When one Ar atom in amorphous SiO2 (densified) (at one cell's lowest site, centred 2.77 Å from the nearest atom of the undisturbed glass, closest contact Ar to O 2.89 Å, at rest) is calculated with r2SCAN+rVV10 (remark: the glass is a bond-switching model), the harmonic wavenumber ν̃ of the highest-frequency guest mode in a rigid glass matrix is 150 1/cm, the 2nd highest harmonic normal-mode frequency of the gas species with the glass network fixed is 120 1/cm and the rigid-host harmonic frequency ω of guest mode 3 (in descending order of frequency) is 80 1/cm.